First-principles data

We ran DFT (PBEsol) on rhombohedral MnRu$_3$Si$_4$ (R3, rhombohedral) and found that its bulk modulus is 223 GPa.

When tetragonal Fe$_3$Ir$_4$Ga (P4$_2$/mmc, tetragonal) is calculated with DFT (r2SCAN), the bulk modulus is 255 GPa.

When L10 MnPd is calculated with DFT (r2SCAN), the bulk modulus is 143 GPa.

When tetragonal LaMn$_2$Au$_4$ (I4/mmm, tetragonal) is calculated with DFT (r2SCAN), the bulk modulus is 108 GPa.